Computed values

formula; system; method; remark; result
H-terminated Ge(111) (one H per surface Ge atom); "etch step (*Ge)GeF3 + H2O(g) → *GeH + GeF3(OH)(g) (H2O breaking the last Ge-Ge back bond; once the site has reacted with 2 HF), simulation cell of 1.25 nm²"; HSE06-D3(BJ)//r2SCAN+rVV10; "not checked against measurements; may include the relief of strain in an etched pit"; "reaction energy (from the separated reactants to the separated products) 0.36 eV; reaction energy (from the separated reactants to the adsorbed products, before desorption) -0.07 eV; desorption energy of the gaseous product 0.43 eV"
an N vacancy with added H near the interface of Si3N4 on the polar faces of GaN; 3.9 Å into the GaN from interface 1, the Ga face, (0001), of GaN against Si3N4; HSE06; one site in one model; "net spin moment (charge state 0) 0.00 μB; length of the H atom's shortest bond, to Ga (charge state 0) 1.563 Å; intrinsic atomic orbital (IAO) charge of the H atom (charge state 0) -0.17 e"